Relaxed structures from a DFT study of these cases:
- the reaction Sr(NH2)* + F* + NH3(g) → Sr(NH2)2* + HF(g) at a top Sr atom (originally bonded to 7 F) on SrF2(111)
- the reaction Sr(NH2)2* → Sr vacancy + Sr(NH2)2(g) at a top Sr atom (originally bonded to 7 F) on SrF2(111)
- the reaction Sr* + 2 F* → Sr vacancy + SrF2(g) at a top Sr atom (originally bonded to 7 F) on SrF2(111)
- the reaction Sr* + 2 F* + 2 NH3(g) → Sr vacancy + Sr(NH2)2(g) + 2 HF(g) at a top Sr atom (originally bonded to 7 F) on SrF2(111)
- the etch reaction SrF2(s) + 2 NH3(g) → Sr(NH2)2(g) + 2 HF(g) of bulk SrF2 (Fm-3m)
- a top Sr atom (originally bonded to 7 F) carrying 1 NH2 (the surface has 1 F fewer) on SrF2(111)
- a top Sr atom (originally bonded to 7 F) carrying 2 NH2 (the surface has 2 F fewer) on SrF2(111)

They can include metastable forms and reference structures, such as a clean host or a free molecule. Learned potentials proposed many of the starting structures, and made any amorphous part.

A slab (52 F, 4 H, 2 N and 27 Sr atoms), relaxed in r2SCAN+rVV10 with the first 18 atoms held:
85
Lattice="12.2258 0 0 6.1129 10.5879 0 0 0 27.5" pbc="T T F"
F 2.039 3.528 6.001
F 6.114 3.528 6.001
F 10.19 3.528 6
F 4.077 7.057 6.001
F 8.152 7.057 6.001
F 12.227 7.057 6.001
F 6.114 10.587 6.001
F 10.19 10.587 6
F 14.265 10.586 6.001
Sr 4.076 2.352 6.808
Sr 8.152 2.352 6.808
Sr 12.227 2.352 6.808
Sr 6.114 5.881 6.809
Sr 10.189 5.881 6.808
Sr 14.265 5.881 6.808
Sr 8.152 9.41 6.808
Sr 12.227 9.41 6.808
Sr 16.302 9.41 6.809
F 4.077 4.703 7.65
F 12.227 4.705 7.648
F 2.039 1.173 7.652
F 6.114 1.175 7.651
F 10.189 1.177 7.651
F 8.152 4.704 7.655
F 6.114 8.235 7.652
F 10.189 8.232 7.659
F 14.265 8.237 7.652
F 4.074 2.346 9.286
F 8.15 2.351 9.284
F 12.23 2.352 9.282
F 6.114 5.881 9.284
F 10.188 5.88 9.287
F 14.266 5.886 9.281
F 8.153 9.405 9.291
F 12.224 9.411 9.286
F 16.303 9.416 9.283
Sr 2.039 1.17 10.13
Sr 6.112 1.174 10.127
Sr 10.191 1.183 10.127
Sr 4.074 4.706 10.123
Sr 8.15 4.697 10.135
Sr 12.231 4.71 10.121
Sr 6.112 8.234 10.128
Sr 10.189 8.222 10.143
Sr 14.267 8.245 10.129
F 8.155 0.012 10.978
F 12.219 0.003 10.976
F 2.035 3.524 10.967
F 6.108 3.528 10.967
F 10.199 3.537 10.969
F 8.143 7.043 10.98
F 12.239 7.064 10.97
F 16.299 7.06 10.967
F 10.193 10.569 10.987
F 2.04 1.165 12.599
F 6.126 1.183 12.602
F 10.174 1.21 12.606
F 4.057 4.712 12.592
F 8.163 4.659 12.631
F 12.235 4.73 12.595
F 6.097 8.244 12.604
F 10.189 8.173 12.642
F 14.284 8.272 12.608
Sr 2.039 3.529 13.443
Sr 16.297 7.072 13.445
Sr 8.156 0.039 13.459
Sr 12.224 0.006 13.451
Sr 6.063 3.517 13.453
Sr 10.237 3.547 13.458
Sr 8.105 7.03 13.459
Sr 12.279 7.061 13.458
Sr 10.188 10.567 13.454
F 4.047 2.332 14.243
F 12.251 2.354 14.244
F 6.077 5.871 14.247
F 14.294 5.882 14.253
F 8.145 9.4 14.252
F 12.239 9.423 14.256
F 16.297 9.432 14.26
N 8.16 2.459 14.778
N 10.194 5.962 14.781
H 8.144 3.37 15.25
H 10.191 6.857 15.284
H 8.162 1.85 15.6
H 10.211 5.329 15.585

A slab (52 F, 4 H, 2 N and 27 Sr atoms), relaxed in r2SCAN+rVV10 with the first 18 atoms held:
85
Lattice="12.2258 0 0 6.1129 10.5879 0 0 0 27.5" pbc="T T F"
F 2.039 3.528 6.001
F 6.114 3.528 6.001
F 10.19 3.528 6
F 4.077 7.057 6.001
F 8.152 7.057 6.001
F 12.227 7.057 6.001
F 6.114 10.587 6.001
F 10.19 10.587 6
F 14.265 10.586 6.001
Sr 4.076 2.352 6.808
Sr 8.152 2.352 6.808
Sr 12.227 2.352 6.808
Sr 6.114 5.881 6.809
Sr 10.189 5.881 6.808
Sr 14.265 5.881 6.808
Sr 8.152 9.41 6.808
Sr 12.227 9.41 6.808
Sr 16.302 9.41 6.809
F 10.189 1.175 7.649
F 12.227 4.705 7.648
F 2.041 1.174 7.65
F 6.114 1.176 7.651
F 4.077 4.705 7.652
F 8.152 4.704 7.664
F 6.113 8.234 7.651
F 10.189 8.233 7.651
F 14.264 8.235 7.653
F 4.079 2.354 9.286
F 8.151 2.352 9.287
F 12.229 2.35 9.28
F 6.116 5.88 9.288
F 10.188 5.881 9.287
F 14.264 5.884 9.283
F 8.151 9.407 9.286
F 12.224 9.412 9.284
F 16.299 9.409 9.282
Sr 2.041 1.174 10.127
Sr 6.115 1.178 10.127
Sr 10.189 1.174 10.121
Sr 4.076 4.709 10.127
Sr 12.228 4.705 10.121
Sr 6.11 8.232 10.127
Sr 10.187 8.232 10.127
Sr 14.259 8.237 10.132
Sr 8.159 4.7 10.152
F 8.15 0.002 10.975
F 12.224 0 10.967
F 2.037 3.529 10.967
F 6.119 3.537 10.98
F 10.2 3.522 10.968
F 8.146 7.049 10.981
F 12.224 7.058 10.976
F 16.294 7.062 10.974
F 10.196 10.583 10.975
F 2.044 1.172 12.589
F 6.129 1.187 12.602
F 10.175 1.167 12.596
F 4.058 4.718 12.602
F 12.227 4.722 12.596
F 6.093 8.243 12.602
F 10.187 8.214 12.603
F 14.246 8.245 12.614
F 8.2 4.676 12.677
Sr 2.041 3.532 13.443
Sr 6.111 10.583 13.443
Sr 8.148 0.015 13.454
Sr 6.078 3.529 13.46
Sr 10.264 3.485 13.466
Sr 8.133 7.088 13.46
Sr 12.212 7.053 13.454
Sr 16.286 7.066 13.451
Sr 10.191 10.586 13.45
F 4.054 2.347 14.243
F 12.275 2.324 14.242
F 8.144 9.432 14.243
F 6.1 5.888 14.254
F 14.254 5.889 14.257
F 12.227 9.41 14.255
F 16.289 9.416 14.257
N 8.141 2.414 14.778
N 10.129 5.86 14.779
H 8.186 3.308 15.278
H 9.382 5.369 15.282
H 8.093 1.788 15.586
H 10.646 6.221 15.585

A slab (52 F, 4 H, 2 N and 27 Sr atoms), relaxed in r2SCAN+rVV10 with the first 18 atoms held:
85
Lattice="12.2258 0 0 6.1129 10.5879 0 0 0 27.5" pbc="T T F"
F 2.039 3.528 6.001
F 6.114 3.528 6.001
F 10.19 3.528 6
F 4.077 7.057 6.001
F 8.152 7.057 6.001
F 12.227 7.057 6.001
F 6.114 10.587 6.001
F 10.19 10.587 6
F 14.265 10.586 6.001
Sr 4.076 2.352 6.808
Sr 8.152 2.352 6.808
Sr 12.227 2.352 6.808
Sr 6.114 5.881 6.809
Sr 10.189 5.881 6.808
Sr 14.265 5.881 6.808
Sr 8.152 9.41 6.808
Sr 12.227 9.41 6.808
Sr 16.302 9.41 6.809
F 10.19 1.175 7.649
F 12.227 4.705 7.647
F 2.038 1.173 7.657
F 6.114 1.176 7.651
F 4.078 4.705 7.65
F 8.152 4.702 7.659
F 6.114 8.233 7.652
F 10.19 8.233 7.654
F 14.263 8.237 7.652
F 4.074 2.35 9.284
F 8.152 2.349 9.285
F 12.227 2.352 9.282
F 6.12 5.878 9.285
F 10.189 5.882 9.286
F 14.266 5.888 9.28
F 8.153 9.405 9.29
F 12.221 9.415 9.288
F 16.302 9.41 9.282
Sr 2.031 1.177 10.138
Sr 6.11 1.178 10.127
Sr 10.191 1.175 10.122
Sr 4.077 4.708 10.122
Sr 8.157 4.692 10.143
Sr 12.232 4.71 10.118
Sr 6.115 8.227 10.127
Sr 10.188 8.233 10.133
Sr 14.263 8.242 10.132
F 4.067 0.006 10.986
F 8.153 0.011 10.979
F 2.043 3.533 10.961
F 6.109 3.529 10.971
F 10.206 3.527 10.969
F 8.155 7.036 10.985
F 12.228 7.06 10.976
F 16.296 7.063 10.968
F 6.107 10.576 10.967
F 1.99 1.199 12.628
F 6.124 1.187 12.603
F 10.192 1.192 12.598
F 8.17 4.633 12.644
F 4.075 4.725 12.599
F 12.252 4.706 12.59
F 6.116 8.202 12.602
F 10.188 8.233 12.609
F 14.259 8.262 12.605
Sr 14.273 3.576 13.448
Sr 16.3 7.065 13.445
Sr 4.06 0.002 13.452
Sr 8.149 0.029 13.456
Sr 6.076 3.517 13.457
Sr 10.269 3.513 13.458
Sr 8.158 7.03 13.453
Sr 12.231 7.069 13.454
Sr 6.09 10.544 13.454
F 4.045 2.348 14.248
F 10.203 5.875 14.25
F 8.152 9.39 14.249
F 6.116 5.873 14.261
F 14.272 5.918 14.251
F 12.224 9.427 14.252
F 16.274 9.402 14.25
N 12.315 2.293 14.769
N 8.182 2.443 14.781
H 13.122 1.92 15.28
H 8.15 3.349 15.263
H 8.206 1.829 15.599
H 11.694 2.482 15.56

A slab (52 F, 4 H, 2 N and 27 Sr atoms), relaxed in r2SCAN+rVV10 with the first 18 atoms held:
85
Lattice="12.2258 0 0 6.1129 10.5879 0 0 0 27.5" pbc="T T F"
F 2.039 3.528 6.001
F 6.114 3.528 6.001
F 10.19 3.528 6
F 4.077 7.057 6.001
F 8.152 7.057 6.001
F 12.227 7.057 6.001
F 6.114 10.587 6.001
F 10.19 10.587 6
F 14.265 10.586 6.001
Sr 4.076 2.352 6.808
Sr 8.152 2.352 6.808
Sr 12.227 2.352 6.808
Sr 6.114 5.881 6.809
Sr 10.189 5.881 6.808
Sr 14.265 5.881 6.808
Sr 8.152 9.41 6.808
Sr 12.227 9.41 6.808
Sr 16.302 9.41 6.809
F 2.039 1.173 7.649
F 6.114 1.173 7.649
F 10.19 1.175 7.648
F 4.077 4.706 7.65
F 8.151 4.704 7.656
F 12.227 4.704 7.656
F 6.114 8.236 7.654
F 10.19 8.233 7.655
F 14.265 8.236 7.654
F 8.15 2.35 9.282
F 12.228 2.35 9.282
F 4.076 2.35 9.279
F 6.116 5.887 9.285
F 10.189 5.881 9.289
F 14.263 5.886 9.285
F 8.153 9.406 9.288
F 12.226 9.406 9.289
F 16.302 9.412 9.284
Sr 2.041 1.175 10.123
Sr 6.113 1.175 10.124
Sr 10.19 1.177 10.119
Sr 4.076 4.711 10.123
Sr 8.149 4.699 10.136
Sr 12.229 4.699 10.136
Sr 6.114 8.238 10.134
Sr 10.189 8.229 10.134
Sr 14.264 8.238 10.134
F 8.157 0.006 10.977
F 12.222 0.005 10.977
F 2.046 3.527 10.96
F 6.105 3.527 10.959
F 10.189 3.529 10.963
F 8.149 7.047 10.986
F 12.23 7.047 10.987
F 16.302 7.069 10.975
F 10.19 10.585 10.977
F 2.022 1.18 12.591
F 6.132 1.18 12.592
F 10.19 1.194 12.596
F 4.074 4.734 12.597
F 8.135 4.662 12.632
F 12.241 4.661 12.633
F 10.19 8.228 12.611
F 6.115 8.255 12.613
F 14.263 8.255 12.614
Sr 2.082 3.522 13.45
Sr 6.069 3.524 13.449
Sr 8.151 0.024 13.455
Sr 12.231 0.024 13.454
Sr 10.188 3.509 13.459
Sr 8.147 7.052 13.454
Sr 12.231 7.051 13.455
Sr 16.301 7.078 13.453
Sr 10.19 10.583 13.451
F 4.076 2.333 14.234
F 6.108 5.894 14.259
F 10.188 5.878 14.258
F 14.269 5.892 14.26
F 8.148 9.412 14.251
F 12.233 9.413 14.252
F 16.303 9.434 14.256
N 8.104 2.427 14.776
N 12.266 2.429 14.775
H 8.147 3.317 15.284
H 12.253 3.322 15.282
H 8.095 1.792 15.578
H 12.23 1.796 15.578

A molecule (4 H, 2 N and 1 Sr atoms), relaxed in r2SCAN+rVV10:
7
pbc="F F F"
Sr 0.551 -0.72 0.73
N 1.757 0.782 -0.509
H 2.757 0.955 -0.551
H 1.37 1.449 -1.171
N -1.729 -0.819 0.546
H -2.299 -0.232 -0.056
H -2.407 -1.416 1.012
